DFT (r2SCAN) predicts that ZrMnSi in Pnma, No. 62 has a bulk modulus B of 128 GPa.